SrMg<sub>2</sub>As<sub>2</sub> [#139] | DFT (r2SCAN) | electronic permittivity 8.54 | lowest optical vibration 45 cm⁻¹ | highest vibration at Γ, with the longitudinal shift 322 cm⁻¹ | frequency of Sr in step with its own copies 73 cm⁻¹